r2SCAN run on triclinic Ga2AuAgSe8 (space group #2) finished: density = 6.609 g/cm³, mean distance to the nearest neighbour = 2.474 Å, lattice constant a = 6.296 Å, lattice constant b = 6.513 Å, lattice constant c = 7.662 Å, mean distance from the Se site to its first shell of neighbours = 2.790 Å
r2SCAN run on tetragonal ordered Hf0.5Zr0.5TiVRu (space group #115) (remark: not the ground state; doubtful) finished: volume = 17 Å³/atom
LDA run on trigonal VTi3S6Se2 (space group #156) (remark: doubtful: it includes the strain energy of another functional's geometry) finished: formation energy = -1.1 eV/atom
PBEsol run on Mo2In2C (space group P63/mmc) finished: formation energy = -0.1 eV/atom
revTPSS run on tetragonal AuIr2Zr (space group #123), +2% strain along the [001] axis, no transverse cell relaxation finished: calculated band gap = 0.0 eV
PBEsol run on monoclinic Al4FeMnMo6C4 (space group #8), uniaxial strain ∥ [010]: +1.6% finished: longest distance from Mn to its first shell of neighbours = 1.946 Å, mean transverse strain = -0.415 %
Stillinger-Weber (force field) run on Zn3Hg2S4Te (space group Imm2) finished: volume = 23 Å³/atom
r2SCAN run on rhombohedral CdSnS2 (space group #166), pressure: 1.5 GPa finished: volume = 22 Å³/atom
PET-MAD-S 1.6 (machine-learned potential) run on tetragonal Bi3Al3Pd (space group #107) finished: formation energy = 0.0 eV/atom
PET-OMAD-S (machine-learned potential) run on monoclinic PtHfCa4O8 (space group #10), -4.5% biaxial strain parallel to (010) finished: energy relative to the unstrained cell = 43.80 meV/atom, mean in-plane stress, positive in tension = -12.94 GPa
HSE03 run on monoclinic Co4NiRu (space group #12) finished: density of states within about 0.2 eV of the Fermi level = 0.337 states/eV per atom, spin polarisation near the Fermi level = -39.00 %, largest spin moment on one atom = 2.133 μB
r2SCAN run on orthorhombic TaGa2SbO8 (space group #65), pressure: 6 GPa finished: lattice constant a = 6.376 Å, lattice constant b = 6.524 Å, lattice constant c = 6.106 Å, density = 7.455 g/cm³, mean distance to the nearest neighbour = 1.960 Å
PBEsol run on monoclinic HfCu2SSe2 (space group #12) finished: onset of strong absorption (10 per μm) = 1.623 eV, reflectance at 589 nm = 38.94 %, refractive index at 589 nm = 3.916, extinction coefficient at 589 nm = 1.220, refractive index at 193 nm = 2.101, extinction coefficient at 193 nm = 1.838
r2SCANh run on trigonal Ga4NP3 (space group #156) finished: calculated band gap = 0.2 eV
PBEsol run on tetragonal WAg4O5 (space group #87), +2% biaxial strain parallel to (001) finished: volume = 14 Å³/atom
BEEF-vdW run on orthorhombic RuW4MoTa6 (space group #44) finished: volume = 17 Å³/atom